formula, system, functional, Zr-O WBO (bond to leaving group), net atomic charge of the zirconium centre from intrinsic atomic orbitals [e], IAO partial charge of the leaving oxygen atom [e]
fifth transition state in the aqueous cleavage of the Zr-O bond of Zr(OH)3-OZr(OH)3 (a cluster model of ZrO2) by H3PO4, "no further explicit waters, etchant at 1 mol/L, a path on which the metal first binds the new group; at this point: Zr-O breaks", ωB97M-V/SMD//B3LYP-D4, 0.07, 1.80, -0.81
third activated complex of the reaction in which H3PO4 splits the zirconium–oxygen bond of Zr(OH)3-OZr(OH)3 (a cluster mimicking ZrO2) in aqueous solution, "3 further explicit waters, etchant at 1 mol/L, a path on which the metal first binds the new group; at this point: Zr-O breaks", ωB97M-V/SMD//B3LYP-D4, 0.09, 1.76, -0.82